{"formula": "monoclinic zirconium(IV) oxide", "sg": "P2_1/c", "case": "carbon-carbon pair (C_O–C_O), charge -1, spin 1/2, on the O site with 4 Zr at a mean 2.21 Å and the O site with 3 Zr at a mean 2.09 Å, about C1 symmetry, nucleus: Zr with 6 O at 2.08 to 2.29 Å and 1 C at 2.38 Å, 3.72 Å from the atom with the most spin", "xc": "DD-PBE0 on HSE06 geometries", "remark": "hardly checked against measurements for such a metal; this charge is never the stable one; much of the isotropic part may be the PAW potential's error; the isotropic part is numerically unsure by about 3 MHz; the orbital term is left out, and may be large; the isotropic part lacks core polarization", "isotropic hyperfine parameter a for zirconium-91 [MHz]": 0.91}